gas-phase reaction CrO2Me2 → CrO2Me + Me by a collision-limit estimate on r2SCAN-D4//PBE0-D3(BJ) (remark: not checked against measurements) -> upper limit of log10 k∞ (k∞ in s⁻¹) at 200 °C -7.6, upper limit of log10 k∞ (k∞ in s⁻¹) at 300 °C -3.0, upper limit of log10 k∞ (k∞ in s⁻¹) at 400 °C 0.1
gas-phase reaction NbCl4(NHMe) → NbCl4 + NHMe by a collision-limit estimate on ωB97M(2)//PBE0-D3(BJ) (remark: not checked against measurements) -> upper limit of log10 k∞ (k∞ in s⁻¹) at 200 °C -10.5, upper limit of log10 k∞ (k∞ in s⁻¹) at 300 °C -5.4, upper limit of log10 k∞ (k∞ in s⁻¹) at 400 °C -1.8
gas-phase reaction B(iPr)3 → B(iPr)2 + iPr by a collision-limit estimate on r2SCAN-D4//PBE0-D3(BJ) (remark: not checked against measurements) -> upper limit of log10 k∞ (k∞ in s⁻¹) at 200 °C -18.4, upper limit of log10 k∞ (k∞ in s⁻¹) at 300 °C -11.5, upper limit of log10 k∞ (k∞ in s⁻¹) at 400 °C -6.7
gas-phase reaction SnH2F2 → SnH2F + F by a collision-limit estimate on ωB97M(2)//PBE0-D3(BJ) (remark: not checked against measurements) -> upper limit of log10 k∞ (k∞ in s⁻¹) at 200 °C -37.3, upper limit of log10 k∞ (k∞ in s⁻¹) at 300 °C -27.8, upper limit of log10 k∞ (k∞ in s⁻¹) at 400 °C -21.1
the gas-phase reaction [Mg(OiPr)2]2 → 2 Mg(OiPr)2 by a collision-limit estimate on r2SCAN-D4//PBE0-D3(BJ) (remark: not checked against measurements) -> upper limit of log10 k∞ (k∞ in s⁻¹) at 200 °C -11.7, upper limit of log10 k∞ (k∞ in s⁻¹) at 300 °C -6.0, upper limit of log10 k∞ (k∞ in s⁻¹) at 400 °C -2.0
gas-phase reaction BH2(SiH3) → BH2 + SiH3 by a collision-limit estimate on r2SCAN-D4//PBE0-D3(BJ) (remark: not checked against measurements) -> upper limit of log10 k∞ (k∞ in s⁻¹) at 200 °C -19.6, upper limit of log10 k∞ (k∞ in s⁻¹) at 300 °C -13.1, upper limit of log10 k∞ (k∞ in s⁻¹) at 400 °C -8.6
gas-phase reaction TeMe(OSiMe3) → TeMe + OSiMe3 by a collision-limit estimate on ωB97M-V//PBE0-D3(BJ) (remark: not checked against measurements; spin-orbit coupling is treated only roughly) -> upper limit of log10 k∞ (k∞ in s⁻¹) at 200 °C -10.9, upper limit of log10 k∞ (k∞ in s⁻¹) at 300 °C -5.7, upper limit of log10 k∞ (k∞ in s⁻¹) at 400 °C -2.1
the gas-phase reaction CuCp(C2Me2) → CuCp + butyne, C2Me2: 2-butyne, butyne: 2-butyne by a collision-limit estimate on ωB97M-V//PBE0-D3(BJ) (remark: not checked against measurements; unsure, as CCSD(T) disagrees) -> upper limit of log10 k∞ (k∞ in s⁻¹) at 200 °C 0.1, upper limit of log10 k∞ (k∞ in s⁻¹) at 300 °C 3.0, upper limit of log10 k∞ (k∞ in s⁻¹) at 400 °C 5.1
gas-phase reaction In(mmp) → In + mmp, mmp: 1-methoxy-2-methyl-2-propoxo by a collision-limit estimate on r2SCAN-D4//PBE0-D3(BJ) (remark: not checked against measurements; spin-orbit coupling is treated only roughly) -> upper limit of log10 k∞ (k∞ in s⁻¹) at 200 °C -21.6, upper limit of log10 k∞ (k∞ in s⁻¹) at 300 °C -14.9, upper limit of log10 k∞ (k∞ in s⁻¹) at 400 °C -10.2
the gas-phase reaction Co(acac)(C2H4)2 → Co(C2H4)2 + acac, acac: acetylacetonato by a collision-limit estimate on CCSD(T)//PBE0-D3(BJ) (remark: not checked against measurements; a ground state's spin is unsure; the program warned about an electronic state) -> upper limit of log10 k∞ (k∞ in s⁻¹) at 200 °C -17.6, upper limit of log10 k∞ (k∞ in s⁻¹) at 300 °C -11.1, upper limit of log10 k∞ (k∞ in s⁻¹) at 400 °C -6.5
gas-phase reaction ZnH(NEtMe) → ZnH + NEtMe by a collision-limit estimate on ωB97M-V//PBE0-D3(BJ) (remark: not checked against measurements; unsure, as CCSD(T) disagrees) -> upper limit of log10 k∞ (k∞ in s⁻¹) at 200 °C -14.2, upper limit of log10 k∞ (k∞ in s⁻¹) at 300 °C -8.6, upper limit of log10 k∞ (k∞ in s⁻¹) at 400 °C -4.6
gas-phase reaction Zr(GeH3)(NMe2)3 → Zr(NMe2)3 + GeH3 by a collision-limit estimate on PBE0-D3(BJ) (remark: not checked against measurements) -> upper limit of log10 k∞ (k∞ in s⁻¹) at 200 °C -12.1, upper limit of log10 k∞ (k∞ in s⁻¹) at 300 °C -6.8, upper limit of log10 k∞ (k∞ in s⁻¹) at 400 °C -3.0
gas-phase reaction InH(NMe2)2 → In(NMe2)2 + H by a collision-limit estimate on ωB97M-V//PBE0-D3(BJ) (remark: not checked against measurements) -> upper limit of log10 k∞ (k∞ in s⁻¹) at 200 °C -16.6, upper limit of log10 k∞ (k∞ in s⁻¹) at 300 °C -10.8, upper limit of log10 k∞ (k∞ in s⁻¹) at 400 °C -6.7
the gas-phase reaction Se(SMe)2 → Se(SMe) + SMe by a collision-limit estimate on PBE0-D3(BJ) (remark: not checked against measurements) -> upper limit of log10 k∞ (k∞ in s⁻¹) at 200 °C -4.0, upper limit of log10 k∞ (k∞ in s⁻¹) at 300 °C 0.0, upper limit of log10 k∞ (k∞ in s⁻¹) at 400 °C 2.8
gas-phase reaction RhCp(CO)(NCMe) → RhCp(CO) + MeCN, NCMe: acetonitrile by a collision-limit estimate on r2SCAN-D4//PBE0-D3(BJ) (remark: not checked against measurements; the program warned about an electronic state; a ground state's spin is unsure) -> upper limit of log10 k∞ (k∞ in s⁻¹) at 200 °C 1.6, upper limit of log10 k∞ (k∞ in s⁻¹) at 300 °C 4.4, upper limit of log10 k∞ (k∞ in s⁻¹) at 400 °C 6.4
the gas-phase reaction WCl3(NMe2)3 → WCl3(NMe2)2 + NMe2 by a collision-limit estimate on PBE0-D3(BJ) (remark: not checked against measurements) -> upper limit of log10 k∞ (k∞ in s⁻¹) at 200 °C 0.0, upper limit of log10 k∞ (k∞ in s⁻¹) at 300 °C 3.6, upper limit of log10 k∞ (k∞ in s⁻¹) at 400 °C 6.0
the gas-phase reaction Ca(dmamp)2 → Ca(dmamp) + dmamp, dmamp: 1-dimethylamino-2-methyl-2-propoxo by a collision-limit estimate on ωB97M-V//PBE0-D3(BJ) (remark: not checked against measurements) -> upper limit of log10 k∞ (k∞ in s⁻¹) at 200 °C -30.7, upper limit of log10 k∞ (k∞ in s⁻¹) at 300 °C -21.7, upper limit of log10 k∞ (k∞ in s⁻¹) at 400 °C -15.4
gas-phase reaction Cr(CO)5(CNMe) → Cr(CO)4(CNMe) + CO, CNMe: methyl isocyanide by a collision-limit estimate on r2SCAN-D4//PBE0-D3(BJ) (remark: not checked against measurements) -> upper limit of log10 k∞ (k∞ in s⁻¹) at 200 °C -0.9, upper limit of log10 k∞ (k∞ in s⁻¹) at 300 °C 2.7, upper limit of log10 k∞ (k∞ in s⁻¹) at 400 °C 5.1
gas-phase reaction GaCl2(OiPr) → GaCl2 + OiPr by a collision-limit estimate on ωB97M-V//PBE0-D3(BJ) (remark: not checked against measurements) -> upper limit of log10 k∞ (k∞ in s⁻¹) at 200 °C -20.4, upper limit of log10 k∞ (k∞ in s⁻¹) at 300 °C -13.4, upper limit of log10 k∞ (k∞ in s⁻¹) at 400 °C -8.5
the gas-phase reaction [ZnPh2]2 → 2 ZnPh2 by a collision-limit estimate on ωB97M-V//PBE0-D3(BJ) (remark: not checked against measurements; the dimer is a loose pair) -> upper limit of log10 k∞ (k∞ in s⁻¹) at 200 °C 13.0
the gas-phase reaction InCl(OH)2 → InCl(OH) + OH by a collision-limit estimate on ωB97M(2)//PBE0-D3(BJ) (remark: not checked against measurements) -> upper limit of log10 k∞ (k∞ in s⁻¹) at 200 °C -20.3, upper limit of log10 k∞ (k∞ in s⁻¹) at 300 °C -13.6, upper limit of log10 k∞ (k∞ in s⁻¹) at 400 °C -8.9
gas-phase reaction Zr(NiPr2)(OMe)3 → Zr(OMe)3 + NiPr2 by a collision-limit estimate on r2SCAN-D4//PBE0-D3(BJ) (remark: not checked against measurements) -> upper limit of log10 k∞ (k∞ in s⁻¹) at 200 °C -16.2, upper limit of log10 k∞ (k∞ in s⁻¹) at 300 °C -9.8, upper limit of log10 k∞ (k∞ in s⁻¹) at 400 °C -5.3
the gas-phase reaction CuCl(thf) → CuCl + THF, thf: tetrahydrofuran by a collision-limit estimate on CCSD(T)//PBE0-D3(BJ) (remark: not checked against measurements) -> upper limit of log10 k∞ (k∞ in s⁻¹) at 200 °C -0.5, upper limit of log10 k∞ (k∞ in s⁻¹) at 300 °C 2.6, upper limit of log10 k∞ (k∞ in s⁻¹) at 400 °C 4.8
the gas-phase reaction ReF6 → ReF5 + F by a collision-limit estimate on ωB97M(2)//PBE0-D3(BJ) (remark: not checked against measurements; spin-orbit coupling is treated only roughly) -> upper limit of log10 k∞ (k∞ in s⁻¹) at 200 °C -24.6, upper limit of log10 k∞ (k∞ in s⁻¹) at 300 °C -17.3, upper limit of log10 k∞ (k∞ in s⁻¹) at 400 °C -12.1
gas-phase reaction Ni(C2Me2)(CO)3 → Ni(CO)3 + butyne, C2Me2: 2-butyne, butyne: 2-butyne by a collision-limit estimate on CCSD(T)//PBE0-D3(BJ) (remark: not checked against measurements) -> upper limit of log10 k∞ (k∞ in s⁻¹) at 200 °C 9.2, upper limit of log10 k∞ (k∞ in s⁻¹) at 300 °C 10.7, upper limit of log10 k∞ (k∞ in s⁻¹) at 400 °C 11.7
gas-phase reaction HfEt(NMe2)3 → Hf(NMe2)3 + Et by a collision-limit estimate on ωB97M(2)//PBE0-D3(BJ) (remark: not checked against measurements) -> upper limit of log10 k∞ (k∞ in s⁻¹) at 200 °C -15.3, upper limit of log10 k∞ (k∞ in s⁻¹) at 300 °C -9.2, upper limit of log10 k∞ (k∞ in s⁻¹) at 400 °C -5.0
gas-phase reaction [Ga(OH)3]2 → 2 Ga(OH)3 by a collision-limit estimate on PBE0-D3(BJ) (remark: not checked against measurements) -> upper limit of log10 k∞ (k∞ in s⁻¹) at 200 °C -1.3, upper limit of log10 k∞ (k∞ in s⁻¹) at 300 °C 2.0, upper limit of log10 k∞ (k∞ in s⁻¹) at 400 °C 4.4
gas-phase reaction ZrF4(C2H4) → ZrF4 + C2H4 by a collision-limit estimate on r2SCAN-D4//PBE0-D3(BJ) (remark: not checked against measurements) -> upper limit of log10 k∞ (k∞ in s⁻¹) at 200 °C 12.8
gas-phase reaction SeH(OH) → SeH + OH by a collision-limit estimate on ωB97M-V//PBE0-D3(BJ) (remark: not checked against measurements) -> upper limit of log10 k∞ (k∞ in s⁻¹) at 200 °C -11.4, upper limit of log10 k∞ (k∞ in s⁻¹) at 300 °C -6.5, upper limit of log10 k∞ (k∞ in s⁻¹) at 400 °C -3.1
the gas-phase reaction AsMe2(NHMe) → AsMe2 + NHMe by a collision-limit estimate on ωB97M(2)//PBE0-D3(BJ) (remark: not checked against measurements) -> upper limit of log10 k∞ (k∞ in s⁻¹) at 200 °C -10.8, upper limit of log10 k∞ (k∞ in s⁻¹) at 300 °C -5.6, upper limit of log10 k∞ (k∞ in s⁻¹) at 400 °C -2.0
gas-phase reaction SiCpF3 → SiCpF2 + F by a collision-limit estimate on r2SCAN-D4//PBE0-D3(BJ) (remark: not checked against measurements) -> upper limit of log10 k∞ (k∞ in s⁻¹) at 200 °C -55.1, upper limit of log10 k∞ (k∞ in s⁻¹) at 300 °C -42.4, upper limit of log10 k∞ (k∞ in s⁻¹) at 400 °C -33.5
the gas-phase reaction HfCp2(OtBu)2 → HfCp2(OtBu) + OtBu by a collision-limit estimate on PBE0-D3(BJ) (remark: not checked against measurements) -> upper limit of log10 k∞ (k∞ in s⁻¹) at 200 °C -23.7, upper limit of log10 k∞ (k∞ in s⁻¹) at 300 °C -16.0, upper limit of log10 k∞ (k∞ in s⁻¹) at 400 °C -10.5